Calculations on the point defect Ru_Ga in GaN (charge -1, spin 2, about Cs symmetry, nucleus: Ga with 4 N at 1.95 Å, 5.22 Å from the atom with the most spin) with r²SCAN on HSE06 geometries (remark: the ground state is unsure) yield a quadrupole coupling eQVzz/h of ⁶⁹Ga of -0.48 MHz and a net spin on the atom (in its Voronoi cell) of 0.003 electrons.